First-principles data

[DFT-PBE] Hf2TiO6 (P-3m1), on the lattice of Hf2ZrO6: calculated Eg (direct) = 1.853 eV